Calculated properties

r2SCAN predicts that VNb (space group Cmmm, no. 65) has a mean atomic volume of 16 Å³/atom.